{"compound": "GeCl4 on NH-terminated TiN(111), with 1 ML NH in the next-layer N sites", "system": "coverage 1.08 per nm², reacted: split into GeCl3 (unbound) and Cl (on Ti), 1 Ge-Cl bond opened", "method": "rev-vdW-DF2", "remark": "not checked against measurements; an idealized termination; other products may be lower", "reactive adsorption energy from the gas (negative if exothermic) [eV]": -1.62}
{"compound": "HF/RuO2(110) adsorption system with a bare substrate", "system": "coverage 0.85 per nm², reacted: split into F (on Ru) and H (on O), 1 F-H bond opened", "method": "rev-vdW-DF2", "remark": "the same calculation in r2SCAN+rVV10 missed its lab check", "reactive adsorption energy from the gas (negative if exothermic) [eV]": -1.66}
{"compound": "MoO2Cl2 on clean Ru(0001)", "system": "coverage 0.99 per nm², reacted: split into MoO2Cl (on Ru) and Cl (on Ru), 1 Mo-Cl bond opened", "method": "rev-vdW-DF2", "remark": "the same calculation in r2SCAN+rVV10 missed its lab check; other products may be lower", "reactive adsorption energy from the gas (negative if exothermic) [eV]": -3.66}
{"compound": "H2O on the aminated (001) surface of monoclinic HfO2, carrying 3.8 bridging NH2 and 3.8 bridging OH groups per nm²", "system": "coverage 0.95 per nm², reacted: split into OH (on Hf) and H (on N), 1 O-H bond opened", "method": "rev-vdW-DF2//r²SCAN+rVV10", "remark": "not checked against measurements; the surface is metastable, as it has a lower form; other products may be lower", "reactive adsorption energy from the gas (negative if exothermic) [eV]": -1.43}
{"compound": "TMGa/Mo(110) (clean surface)", "system": "coverage 0.89 per nm², reacted: split into GaCH3 (on Mo) and 2 × CH3 (on Mo), 2 Ga-C bonds opened", "method": "vdW-DF2", "remark": "the same calculation in r2SCAN+rVV10 missed its lab check; other products may be lower", "reactive adsorption energy from the gas (negative if exothermic) [eV]": -2.18}
{"compound": "Al(NMe2)3 adsorbed on Si(100)-(2×1), with one OH and one H on each dimer, and every OH on the same side of the row", "system": "coverage 0.85 per nm², reacted: AlC6H19N3 (with H from the surface, on O)", "method": "ωB97M-V//r²SCAN+rVV10", "remark": "not checked against measurements; counts from the monomer, though the vapour can be largely dimers; other products may be lower", "reactive adsorption energy from the gas (negative if exothermic) [eV]": -3.07}
{"compound": "thiophene adsorbed on bare Rh(111)", "system": "coverage 1.01 per nm², reacted: its S on 2 Rh, 1 of its C on 2 Rh, 3 of its C on 1 Rh, rearranged, and in the adsorbate 1 S-C bond opened", "method": "vdW-DF2", "remark": "the same calculation in r2SCAN+rVV10 missed its lab check; other products may be lower", "reactive adsorption energy from the gas (negative if exothermic) [eV]": -1.66}
{"compound": "H2S adsorbed on AlN(10-10) with one NH2 on each top Al and one H on each top N", "system": "coverage 1.08 per nm², reacted: split into SH (unbound) and H (on N), 1 S-H bond opened", "method": "rev-vdW-DF2//r²SCAN+rVV10", "remark": "not checked against measurements; other products may be lower", "reactive adsorption energy from the gas (negative if exothermic) [eV]": -0.58}
{"compound": "HfCp(NMe2)3 adsorbed on bare Si0.5Ge0.5(100), with buckled dimers (p(2×2))", "system": "coverage 0.82 per nm², reacted: split into HfC9H17N2 (on Ge) and C2H6N (on Si), 1 Hf-N bond opened", "method": "ωB97M-V//r²SCAN+rVV10", "remark": "the same calculation in r2SCAN+rVV10 missed its lab check; one random arrangement of the alloy; other products may be lower", "reactive adsorption energy from the gas (negative if exothermic) [eV]": -3.01}
{"compound": "SiCl4 adsorbed on hydroxylated bixbyite Y2O3(111), with 3.1 bridging OH per nm²", "system": "coverage 0.52 per nm², reacted: split into SiCl3 (on O and Y) and Cl (on Y), 1 Si-Cl bond opened", "method": "ωB97M-V//r²SCAN+rVV10", "remark": "not checked against measurements; other products may be lower", "reactive adsorption energy from the gas (negative if exothermic) [eV]": -4.30}
{"compound": "adsorbed MoO2Cl2 on amorphous InGaZnO4 at an OH coverage of 6.9 groups per nm²", "system": "coverage 0.86 per nm², reacted: split into MoO2Cl (on O) and Cl (on Ga), 1 Mo-Cl bond opened", "method": "HSE06-D3//r²SCAN+rVV10", "remark": "not checked against measurements; one small patch, and a learned potential made the glass; the surface is metastable, as it has a lower form; other products may be lower", "reactive adsorption energy from the gas (negative if exothermic) [eV]": -2.28}
{"compound": "SiMe3(OMe) adsorbed on bare θ-TaN(0001), ending in Ta", "system": "coverage 1.12 per nm², reacted: split into SiC3H9O (on Ta), CH2 (on Ta) and H (on Ta), 1 Si-C and 1 C-H bonds opened", "method": "rev-vdW-DF2", "remark": "the same calculation in r2SCAN+rVV10 missed its lab check; the surface is metastable, as it has a lower form; other products may be lower", "reactive adsorption energy from the gas (negative if exothermic) [eV]": -4.40}
{"compound": "CF3COOH on α-cristobalite SiO2(101) with 2.4 trimethylsiloxy and 2.4 OH groups per nm²", "system": "coverage 0.61 per nm², reacted: C3H4O2F3 (with CH3 from the surface, on Si)", "method": "HSE06-D3//r²SCAN+rVV10", "remark": "not checked against measurements; one of several forms of this termination; other products may be lower", "reactive adsorption energy from the gas (negative if exothermic) [eV]": -1.59}
{"compound": "SiH2I2 on β-Ga2O3(010) with a fluorinated surface of 2.9 terminal and 8.7 bridging F per nm²", "system": "coverage 0.73 per nm², reacted: split into SiH2FI (with F from the surface, on Ga) and I (on Ga), 1 I-Si bond opened", "method": "RPBE-D3//r²SCAN+rVV10", "remark": "not checked against measurements; the surface is metastable, as it has a lower form; other products may be lower", "reactive adsorption energy from the gas (negative if exothermic) [eV]": -1.64}
{"compound": "Cl2 adsorbed on a freestanding MoS2 monolayer with one S vacancy per 16 top-layer S sites", "system": "coverage 0.72 per nm², reacted: split into Cl (unbound) and Cl (on Mo), 1 Cl-Cl bond opened", "method": "rev-vdW-DF2//r²SCAN+rVV10", "remark": "not checked against measurements; other products may be lower", "reactive adsorption energy from the gas (negative if exothermic) [eV]": -2.37}
{"compound": "SnMe(NMe2)3 adsorbed on bare Cu(111)", "system": "coverage 0.67 per nm², reacted: split into SnC5H15N2 (on Cu) and C2H6N (on Cu), 1 Sn-N bond opened", "method": "rev-vdW-DF2", "remark": "the same calculation in r2SCAN+rVV10 missed its lab check; other products may be lower", "reactive adsorption energy from the gas (negative if exothermic) [eV]": -2.27}
{"compound": "monomeric trimethylaluminum on bare W(110)", "system": "coverage 0.88 per nm², reacted: split into AlCH3 (on W) and 2 × CH3 (on W), 2 Al-C bonds opened", "method": "r²SCAN+rVV10", "remark": "this method missed its lab check; counts from the monomer, though the vapour can be largely dimers; other products may be lower", "reactive adsorption energy from the gas (negative if exothermic) [eV]": -3.79}
{"compound": "hydroxylated anatase TiO2(001) (4.7 terminal OH per nm²) with adsorbed XeF2", "system": "coverage 0.78 per nm², reacted: split into Xe (unbound) and 2 × F (on Ti), 2 Xe-F bonds opened", "method": "HSE06-D3//r²SCAN+rVV10", "remark": "not checked against measurements; the real surface's reconstruction is left out; other products may be lower", "reactive adsorption energy from the gas (negative if exothermic) [eV]": -1.83}
{"compound": "O3 adsorbate on a bare β-Si3N4(0001) slab", "system": "coverage 0.67 per nm², reacted: split into O (on Si) and O2 (on N and Si), 1 O-O bond opened", "method": "RPBE-D3//r²SCAN+rVV10", "remark": "not checked against measurements; the surface is metastable, as it has a lower form; other products may be lower", "reactive adsorption energy from the gas (negative if exothermic) [eV]": -4.79}
{"compound": "B2H6 adsorbate on a clean bixbyite In2O3(111) slab", "system": "coverage 0.56 per nm², reacted: split into 2 × BH2 (on O) and H2 (unbound), 4 B-H bonds opened and 1 H-H bond formed", "method": "RPBE-D3//r²SCAN+rVV10", "remark": "not checked against measurements; electrons probably enter the slab's conduction band, so it's sensitive to the cell and method; other products may be lower", "reactive adsorption energy from the gas (negative if exothermic) [eV]": -2.06}
{"compound": "atomic O adsorbed on Co(0001), with a full layer of H in fcc hollows", "system": "coverage 1.19 per nm², reacted: OH (with H from the surface, on Co)", "method": "rev-vdW-DF2", "remark": "not checked against measurements; other products may be lower", "reactive adsorption energy from the gas (negative if exothermic) [eV]": -4.95}
{"compound": "SiH4/α-Al2O3(0001) (clean surface)", "system": "coverage 0.73 per nm², reacted: split into SiH3 (on Al and O) and H (on Al), 1 Si-H bond opened", "method": "r²SCAN+rVV10", "remark": "not checked against measurements; other products may be lower", "reactive adsorption energy from the gas (negative if exothermic) [eV]": -1.11}
{"compound": "ZrCl4 adsorbed on fluorinated wurtzite ZnO(10-10), with 11.9 F per nm²", "system": "coverage 0.75 per nm², reacted: split into ZrF2Cl3 (with F2 from the surface, on O and Zn) and Cl (on Zn), 1 Zr-Cl bond opened", "method": "HSE06-D3//r²SCAN+rVV10", "remark": "not checked against measurements; the surface is metastable, as it has a lower form; other products may be lower", "reactive adsorption energy from the gas (negative if exothermic) [eV]": -2.56}
{"compound": "MeSO3H adsorbed on amorphous Si2N2O with 1.7 NH2, 3.4 OH and 3.4 NH per nm²", "system": "coverage 0.85 per nm², reacted: split into CH3SO3 (unbound) and H (on N), 1 O-H bond opened", "method": "r²SCAN+rVV10", "remark": "not checked against measurements; one small patch, and a learned potential made the glass; the surface is metastable, as it has a lower form; other products may be lower", "reactive adsorption energy from the gas (negative if exothermic) [eV]": -1.50}
{"compound": "SiH4 on GaN(0001) carrying F at a 3:4 ratio to the top Ga atoms", "system": "coverage 0.95 per nm², reacted: split into SiH3 (on F) and H (on Ga), 1 Si-H bond opened", "method": "r²SCAN+rVV10", "remark": "not checked against measurements; the slab has an unscreened polarization field; other products may be lower", "reactive adsorption energy from the gas (negative if exothermic) [eV]": -1.35}
{"compound": "SiCl4 on a hydroxylated hexagonal La2O3(0001) slab with 10.0 surface OH per nm²", "system": "coverage 0.83 per nm², reacted: split into SiCl3 (on O) and Cl (on La), 1 Si-Cl bond opened", "method": "HSE06-D3//r²SCAN+rVV10", "remark": "not checked against measurements; one of several forms of this termination; the surface is metastable, as it has a lower form; other products may be lower", "reactive adsorption energy from the gas (negative if exothermic) [eV]": -3.46}
{"compound": "SiMe3(NHSiMe3) adsorbed on bare monoclinic ZrO2(-111)", "system": "coverage 0.75 per nm², reacted: split into SiC3H9 (on O) and SiC3H10N (on Zr), 1 Si-N bond opened", "method": "ωB97M-V//r²SCAN+rVV10", "remark": "not checked against measurements; other products may be lower", "reactive adsorption energy from the gas (negative if exothermic) [eV]": -2.34}
{"compound": "ClF3 adsorbed on bare CoSi2(111), ending in a Si-Co-Si trilayer", "system": "coverage 0.91 per nm², reacted: split into Cl (on Si) and 3 × F (on Si), 3 Cl-F bonds opened", "method": "r²SCAN+rVV10", "remark": "not checked against measurements; distant slab atoms move, so it may depend on the cell's size", "reactive adsorption energy from the gas (negative if exothermic) [eV]": -13.34}
{"compound": "HBr on clean Ta(110)", "system": "coverage 0.81 per nm², reacted: split into Br (on Ta) and H (on Ta), 1 Br-H bond opened", "method": "r²SCAN+rVV10", "remark": "this method missed its lab check; other products may be lower", "reactive adsorption energy from the gas (negative if exothermic) [eV]": -4.16}
{"compound": "SiH2Cl2 on clean Pt(111)", "system": "coverage 0.94 per nm², reacted: split into SiCl2 (on Pt) and 2 × H (on Pt), 2 Si-H bonds opened", "method": "vdW-DF2", "remark": "the same calculation in r2SCAN+rVV10 missed its lab check", "reactive adsorption energy from the gas (negative if exothermic) [eV]": -1.74}
{"compound": "HI on clean Ir(111)", "system": "coverage 0.98 per nm², reacted: split into I (on Ir) and H (on Ir), 1 I-H bond opened", "method": "r²SCAN+rVV10", "remark": "this method missed its lab check; other products may be lower", "reactive adsorption energy from the gas (negative if exothermic) [eV]": -2.66}
{"compound": "atomic H adsorbed on GaAs(110), with one OH on each top Ga and one H on each top As", "system": "coverage 0.74 per nm², reacted: OH2 (with OH from the surface, unbound)", "method": "r²SCAN+rVV10", "remark": "not checked against measurements; the surface is metastable, as it has a lower form; other products may be lower", "reactive adsorption energy from the gas (negative if exothermic) [eV]": -1.53}